Simulation summary

crystal & space group & case & method & remark & result \\
\hline
Hf$_4$TiN$_4$ & I4/m & neutral point defect V$_\text{N}$, N-rich growth conditions & r2SCAN & - & formation enthalpy 3.80 eV \\
tetragonal barium tungstate & - & point defect O$_\text{i}$, Δμ at the growth limit of lowest defect ΔH$_f$ & r²SCAN with HSE06 band edges & - & formation energy at the VBM for charge state +3 -0.12 eV; formation energy at the VBM for charge state +1 1.29 eV; formation energy at the VBM for charge state 0 2.19 eV; formation energy at the VBM for charge state -1 5.20 eV; formation energy at the VBM for charge state -2 8.54 eV \\
W$_{0.65}$Pt$_{0.35}$Se$_2$ & P6$_3$/mmc & disordered solid solution & r²SCAN+rVV10 & The cell didn't keep the structure that is given, since its atoms moved up to 1.4 Å from their sites, so its values are those of a distorted form & mean atomic volume 22.1 Å³/atom \\
Zr$_5$Pb$_3$Sb(11$\bar{2}$2) surface & P6$_3$/mcm & Pb termination above 2 Zr & r2SCAN & - & workfunction 4.01 eV \\
Ge$_4$Se$_3$S & P$\bar{1}$ & point defect S$_\text{Ge}$, Wyckoff position 2i (0.24, 0.87, 0.38) & r²SCAN+rVV10 with HSE06 band edges & - & (-2/0) transition level above the valence band 0.61 eV; (-2/0) transition level below the conduction band 0.84 eV \\
C$_{14}$H$_{18}$O$_{12}$S$_2$Zn(021) surface & P$\bar{1}$ & O termination above 3 H, from the bulk band edges & HSE06 & - & E$_{vac}$ − E$_{VBM}$ 6.92 eV \\
monoclinic HfO2 & P21/c & F on O's site next to Si on Hf's site & HSE06 & - & total magnetic moment in charge state +1 0 μ_B; total magnetic moment in charge state 0 1 μ_B; total magnetic moment in charge state -1 0 μ_B \\
MgInCr$_4$Se$_8$(110) surface & F$\bar{4}$3m & a half-occupied layer of Se termination above Cr, Cr, 2 Se and MgInCr$_2$Se$_4$ and, on the other side, a half-occupied layer of Se termination above MgInCr$_2$Se$_4$, 2 Se and Cr & r2SCAN & - & mean surface energy γ 0.70 J m⁻²; directionally averaged mean tensile surface stress f 0.5 N/m \\
BaBi$_2$O$_6$(010) surface & Fddd & BaBi$_2$O$_6$ termination above BaBi$_2$O$_6$, from the bulk band edges & r2SCAN & - & E$_{vac}$ − E$_{VBM}$ 6.77 eV \\
Ca$_2$Sb$_2$S$_5$(001) surface & P2$_1$/c & Sb termination above S, Sb and S & r²SCAN+rVV10 & - & shift of the outer Sb atoms toward the vacuum, relative to the slab midplane -0.39 Å \\
C15 uranium dialuminide(111) surface & - & U termination above Al & r2SCAN & - & workfunction 3.36 eV \\
HZO & Pc & Y$_\text{Hf}$-F$_\text{O}$ complex, alloy in an ordered configuration & r2SCAN & - & (0/+1) donor level above the valence band -0.17 eV; (-2/0) transition level above the valence band 4.53 eV \\
Nb2P4O15 & P21 & interstitial O, in the growth that favours it most & r²SCAN with HSE06 band edges & further charges may be stable & formation energy at the VBM for charge state +4 -2.22 eV; formation energy at the VBM for charge state +3 -2.59 eV; formation energy at the VBM for charge state +2 -1.43 eV; formation energy at the VBM for charge state +1 -0.47 eV; formation energy at the VBM for charge state 0 1.77 eV; formation energy at the VBM for charge state -2 8.56 eV \\
MgSi2B12 & Pnma & Al on Si's site, site 4c at 0.08 0.25 0.87 & r²SCAN with HSE06 band edges & - & number of unpaired electrons (q = 0) 1; number of unpaired electrons (q = -1) 0.00 \\
CuAu-ordered copper aluminum sulfide & - & point defect H$_\text{i}$, Δμ at the growth limit of lowest defect ΔH$_f$ & r²SCAN with HSE06 band edges & - & formation energy at the VBM for charge state +1 1.00 eV; formation energy at the VBM for charge state -1 3.20 eV \\
MgTiCo4 & F-43m & (100) surface, ending in Mg over 2 Co and, on the other side, ending in 2 Co over Ti & r2SCAN & - & mean surface energy γ 2.17 J m⁻²; directionally averaged mean tensile surface stress f 2.1 N/m \\